According to vdW-DF-C09, a (100) slab of ordered Ba0.5Sr0.5Au2 (thickness ≈ 7 Å, indexed as {11-20} in the underlying hexagonal cell, Ag substituted for the outermost Au) has an E_vac − EF of 2.95 eV.
According to r2SCAN meta-GGA, the (100) face of La-Au-Ga compound La2Au2Ga (space group No. 127) (3.9 Å thick film) has an E_vac − EF of 3.46 eV.
According to GAM, the (010) face of Ti-Sn compound TiSn2 (space group No. 70) (4.8 Å thick film) has an E_vac − EF of 3.67 eV.
At the DFT (PBEsol) level, the (110) surface of Ru2NiCu (space group P4/mmm) (9.0 Å film) shows an E_vac − EF of 4.94 eV.
At the BLYP level, the (001) face of W-Cr compound WCr (space group No. 74) (8.5 Å thick film) shows an E_vac − EF of 4.10 eV.
According to r2SCAN meta-GGA, a (001) slab of Sr-Pd-Bi compound SrPd5Bi2 (~12 Å thick, indexed on the ordered crystal's axes, outermost Bi replaced by Pb) has an E_vac − EF of 4.10 eV.
At the GAM level, a (010) slab of Sc-Hf-Au compound ScHfAu4 (t_film ≈ 9 Å, surface ∥ parent {100}_tet, Pt replacing the outermost Au) shows an E_vac − EF of 4.01 eV.
According to DFT-LDA, the (001) face of zirconium chromium boride (ZrCrB) (space group No. 129) (6.7 Å thick film) has an E_vac − EF of 3.90 eV.
According to DFT (PBEsol), the (10-11) face of zirconium carbide (Zr5C4) (space group No. 166) (5.7 Å thick film) has an E_vac − EF of 3.43 eV.
At the r²SCAN+SOC level, an I_{S} center (site 2 of 3) in a sheet of VMoS3Se (doped with 8.33% iodine) (remark: doubtful) shows an E_vac − EF of 5.98 eV.
At the r²SCAN+SOC level, the (010) face of Ta-Mo compound Ta5Mo3 (space group No. 12) (4.8 Å thick film) shows an E_vac − EF of 3.66 eV.
According to DFT (PBEsol), the (001) face of Co-Pt-Ni compound Co2PtNi2 (space group No. 12) (4.0 Å thick film) has an E_vac − EF of 4.31 eV.
According to r2SCAN meta-GGA, the (010) face of magnesium hafnium nitride (MgHf5N6) (space group No. 12) (4.7 Å thick film) has an E_vac − EF of 3.62 eV.
At the HSE06 hybrid DFT level, the (11-20) face of Hf-Cu compound HfCu2 (space group No. 191) (8.4 Å thick film) shows an E_vac − EF of 4.11 eV.
According to r²SCAN+SOC, the (010) face of Ti-Ta-Zn compound Ti2Ta2Zn (space group No. 69) (8.7 Å thick film) has an E_vac − EF of 4.42 eV.
At the r²SCAN+SOC level, the L12 Pd3Y(111) surface (7.0 Å thick film) shows an E_vac − EF of 4.07 eV.
According to r2SCAN meta-GGA, the (110) face of nickel arsenide (Ni5As) (space group No. 12) (4.1 Å thick film) has an E_vac − EF of 4.92 eV.
At the r²SCAN+SOC level, the (001) face of Ba-Au-Ga compound BaAuGa (space group No. 198) (13.8 Å thick film) shows an E_vac − EF of 2.76 eV.
At the HSE06 hybrid DFT level, the (110) surface of MgYAuCu (space group F-43m) (4.7 Å film) (remark: doubtful) shows an E_vac − EF of 3.11 eV.
At the r²SCAN+SOC level, the (10-11) face of magnesium rhodium germanide (Mg2Rh3Ge2) (space group No. 166) (10.9 Å thick film) shows an E_vac − EF of 4.18 eV.
At the DFT (PBEsol) level, the (110) surface of TaCu2Al (space group P4/mmm) (10.1 Å film) shows an E_vac − EF of 4.44 eV.
According to DFT (PBEsol), a (101) film of BaPt4Al4 (about 8 Å thick (on the ordered crystal's own axes), with Ga for the outermost Al) has an E_vac − EF of 4.31 eV.
At the HISS level, the (11-20) face of Sr-Mg-Rh compound SrMg2Rh (space group No. 160) (4.6 Å thick film) (remark: doubtful) shows an E_vac − EF of 3.08 eV.
At the DFT (PBEsol) level, the (111) surface of Cs2UBr6 (space group Fm-3m) (12.7 Å film) (remark: doubtful) shows an E_vac − EF of 4.09 eV.